Simulation summary

When a C atom (in C2H5Ga; bonded to 3 H and C) of reacted GaEt3 (split into C2H5Ga (on Rh) and 2 × C2H5 (on Rh)) on bare Rh(111) (coverage 1.01 per nm²) is calculated with r²SCAN+rVV10 (remark: other products may be lower), the interatomic distance between bonded C and H atoms is 1.09 Å, the d_C-C is 1.53 Å and the perpendicular height above the outermost heavy atom of the adsorbate-free substrate is 4.2 Å.
When the reaction BuSH → SBu* + H* (by S-H scission, opening one of the surface's Si-O bonds; BuSH = butanethiol) on alpha-cristobalite SiO2(101) with 4.9 surface Si-H sites/nm² (simulation cell cross-section 1.63 nm²) is calculated with HSE06-D3(BJ)//r²SCAN+rVV10 (remark: r2SCAN+rVV10 missed its lab check on barriers), the ΔE‡ (from the adsorbed state) is 1.73 eV and the saddle-point energy relative to the isolated reactants is 1.23 eV.
We ran RPBE//rev-vdW-DF2 on an adlayer of atomic N on Mo/Si-terminated tetragonal MoSi2(110) (1.25 nm² cell) (remark: not checked against measurements; the surface itself rearranges; at best metastable in rev-vdW-DF2; lies above a mixture of thinner and denser layers in rev-vdW-DF2; may be far too high, as forms that rebuild the surface were set aside) and found that its mean formation energy per adsorbate at 11.2 per nm², against N2(g) is 0.04 eV.
We ran HSE06 on r²SCAN geometries on an In atom (with a share of the trapped electrons; neighbours O at 2.16, 2.18, 2.18 and 2.34 Å; nearest metal Zn at 2.57 Å; 2.91 Å from the defect) at interstitial H (charge -1; as a hydroxyl; nearest metals Ga at 2.4 Å, Zn at 2.5 Å, Ga at 2.7 Å, In at 2.9 Å and Zn at 3.0 Å) in reduced-density amorphous InGaZnO4 (ρ = 5.53 g cm⁻³) (remark: such values missed their lab check, which had only other elements; a learned potential made the glass; metals trap two of the electrons, and in HSE06 such forms are almost never as stable as charge +1; includes a lasting rearrangement of the glass) and found that its QCC C_Q for In-115 is -369 MHz and its asymmetry parameter η of the electric field gradient tensor is 0.27.
When the reaction CH2C(CH2)C(CH)CH* → CH2C(CH2)CCH* + CH* on Ru/Si-terminated CsCl-type RuSi(110) is calculated with optB88-vdW//rev-vdW-DF2 (remark: the same calculation in rev-vdW-DF2 missed its lab check; the surface itself rearranges), the activation barrier relative to the adsorbed reactant is 1.11 eV.
When the removal of one surface atom as HfCl4(g) on initially bare monoclinic HfO2(-111), after adsorbing 5.3 HCl per nm² (1.31 nm² cell) is calculated with r²SCAN+rVV10 (remark: not checked against measurements; a rebuilt layer, which a real surface needn't reach; an upper bound), the energy of removal at the most favourable site found, using surface ligands where any are needed is 5.84 eV.
When the etch step (*Si)2(*SiH)Si(NH2) + H2O(g) + H2O(g) → (*Si)2(*SiH)Si(OH) + H2O(g) + NH3(g) (H2O replacing NH2, with a second H2O as the proton's relay) on Si(100)-(2×1), with one NH2 and one H on each dimer, and every NH2 on the same side of the row (1.18 nm² cell) is calculated with HSE06-D3(BJ)//r²SCAN+rVV10 (remark: r2SCAN+rVV10 missed its lab check on barriers), the intrinsic activation barrier (referenced to the adsorbed reactants) is 0.99 eV, the ΔETS vs. isolated reactants is -0.09 eV and the backward barrier from the surface-bound products is 0.92 eV.
When an unsupported 0.73-nm-thick nanosheet with (111) faces, made of Mo [Im-3m, no. 229] (8-atomic-layer slab, ordered Cl adsorption on the top side at a coverage of 5.8 × 10¹⁴ atoms/cm²) is calculated with PBEsol on rescaled r²SCAN geometries (remark: this method missed its lab check on elements' work functions), the electron work function W, mean of the top and bottom sides is 4.28 eV.
We ran DFT-r2SCAN on the Ca-Au-In compound CaAuIn2 [Cmcm, no. 63] (at the r2SCAN equilibrium geometry, lattice constants ordered a < c < b) and found that its ballistic conductance per unit area across the (111) plane is 0.396 ×10¹⁵ S/m².
When the reaction Ru(tmm)(CO)3* + O* → Ru(CO)3* + CH2C(CH2)CH2O* on Ru(10-15) (tmm: trimethylenemethane) is calculated with harmonic transition-state theory on RPBE//rev-vdW-DF2 (remark: the saddle is only one stage's, and another may be higher; a much lower path may exist; DFT didn't follow the whole path), the log10 of the forward reaction rate per site in s⁻¹ at unit coverages and 200 °C is -21.1, the log10 of the forward reaction rate per site in s⁻¹ at unit coverages and 300 °C is -15.2, the log10 of the forward reaction rate per site in s⁻¹ at unit coverages and 400 °C is -11.0 and the log10 of the reverse reaction rate per site in s⁻¹ at unit coverages and 300 °C is -15.0.
When the etch step (*C)2SiF2 + HF(g) + H2O(g) → (*C)SiF3 + *CH + H2O(g) (HF breaking the Si-C back bond, with H2O as the proton's relay; once the site has reacted with 1 HF) on (0001)-oriented 4H-SiC in which every outermost silicon atom carries one hydrogen atom (supercell cross-section 0.98 nm²) is calculated with r²SCAN+rVV10 (remark: on the hexagonally stacked one of this polytype's two terraces), the barrier ZPE correction (referenced to the adsorbed initial state) is -0.06 eV, the ΔE_ZPE of the transition state vs. separated reactants is 0.09 eV and the ΔZPE for co-adsorption of both molecules prior to reaction is 0.14 eV.
When the surface step ScCl* + H* → Sc* + HCl* on Al3Sc(111) terminated by both Al and Sc is calculated with r²SCAN+rVV10//rev-vdW-DF2 (remark: the same calculation in rev-vdW-DF2 missed its lab check; no saddle, and the path may rise further), the barrier along the proposed path, relative to the separately adsorbed reactants is 3.12 eV.